First-principles data

crystal; case; method; remark; result
In on Si's site near the interface of amorphous SiO₂ on amorphous InGaZnO₄ (model 2); 4-coordinated site (all O) in amorphous SiO₂, 3.0 Å away from interface 1; TASK; "one site in one model; one charge is only metastable; involves a charge at which the stack's own anions bond to each other; the same calculation in HSE06 missed its lab check"; "E(+1/0) − E_V, with E_V of amorphous InGaZnO₄ -0.14 eV; E(+1/-1) − E_V, with E_V of amorphous InGaZnO₄ -0.10 eV"
defect complex of an oxygen vacancy and an added nitrogen atom near the a-Al₂O₃/a-InGaZnO₄ heterointerface; 2.5 Å from interface 2 on the amorphous InGaZnO₄ side; HSE06; "one site in one model; the defect moves or rebonds away from this site; an unsure charge correction; this method missed its lab check"; E(+5/+4) − E_V, with E_V of amorphous InGaZnO₄ 1.34 eV